Simulation summary

- isolated Fe atom on a single MoSe2 layer: r2SCAN+rVV10 distance to the nearest Se atom (at the easiest hop's saddle) 2.38 Å, height above the clean surface's outermost atom (at the easiest hop's saddle) 1.68 Å, Bader charge (at the easiest hop's saddle) 0.46 e, magnitude of its Hirshfeld spin moment (at the easiest hop's saddle) 3.53 μB